Computed values

| crystal | case | method | remark | bonded Si–O distance [Å] | substrate–adsorbate bond distance d(Si–O) [Å] |
|---|---|---|---|---|---|
| non-crystalline SiO2 carrying 4.1 OH per nm² of surface | surface Si atom (bonded to 3 O, and to O of the adsorbate; 1.2 Å below the adsorbate-free surface's top heavy atom) beside reacted MeCHO (inserted into a surface Si-O bond), adsorbed at an areal density of 0.69/nm² | r2SCAN+rVV10 | one small patch, and a learned potential made the glass; the surface is metastable, as it has a lower form; other products may be lower | 1.61 | 1.64 |